Computed values

[VASP (PBEsol)] GaP–AlP alloy (40% AlP) doped with Be to 10^17.25 cm⁻³, grown at 850 °C, anion share 0.45 and a hydrogen partial pressure of 10^−1 bar, with a post-growth anneal at 550 °C (remark: an upper limit): log10(compensating charge concentration [cm^-3]) = 12
[VASP (PBEsol with hybrid band edges)] WS2, doped with 10^20.7 cm⁻³ Ta, grown at 900 °C with anion share 0.6 (remark: an upper limit): log10(compensating charge concentration [cm^-3]) = 12
[VASP (PBEsol with hybrid band edges)] Al-doped Ge with a doping level of 10^19.63 cm⁻³ and a growth temperature of 900 °C (remark: an upper limit): log10(compensating charge concentration [cm^-3]) = 12
[VASP (PBEsol)] magnesium-doped CuAlO2 with a dopant concentration of 10^17.6 cm⁻³, annealed at 550 °C after growth at 1100 °C, an anion share of 0.6, a copper share of 0 and a hydrogen partial pressure of 10^−0.5 bar (remark: hydrogen from H2 or its compound with the anion, whichever gives it the lower chemical potential): log10(compensating charge concentration [cm^-3]) = 15.28, supersaturation (μ − μ_sat) = -1.34 eV
[VASP (PBEsol with hybrid band edges)] B-doped Si with a doping level of 10^18.6 cm⁻³ and a growth temperature of 900 °C (remark: an upper limit): log10(compensating charge concentration [cm^-3]) = 12
[HSE (33% exact exchange) defect energies in mass action] zinc-doped GaAs with a dopant concentration of 10^18.2 cm⁻³, annealed at 475 °C after growth at 640 °C, an anion share of 0.4 and a hydrogen partial pressure of 10^−1 bar (remark: an upper limit): log10(compensating charge concentration [cm^-3]) = 12
[VASP (PBEsol)] GaAs:Be (N_Be = 10^15.5 cm⁻³, T_growth = 600 °C, anion share = 0.5) (remark: an upper limit): log10(compensating charge concentration [cm^-3]) = 12
[our DFT code (r2SCAN)] GaAs–GaP alloy (5% GaP) doped with Zn to 10^16 cm⁻³, grown at 700 °C, anion share 0.2 and a hydrogen partial pressure of 10^−2 bar, with a post-growth anneal at 500 °C (remark: an upper limit): log10(compensating charge concentration [cm^-3]) = 12